Simulation summary

TaCo8 [I4/mmm], (110) surface, 10.6 Å film
functional: PBEsol
electron work function: 4.68 eV